DFT results

We ran DFT-HSE06 on In on Si's site near the interface of amorphous SiO2 on amorphous InGaZnO4 (model 2) (5.7 Å into the amorphous SiO2 from interface 1, at a site bonded to 4 O) (remark: one site in one model; this method missed its lab check) and found that its vertical transition level relative to the a-InGaZnO4 valence band maximum, q = 0 → -1 is 2.25 eV, its Franck-Condon shift in the final state of the 0 → -1 charge transition is 1.79 eV and its ΔQ = (Σ mi ΔR_i²)^½ between charge states 0 and -1 is 4.3 amu^½ Å.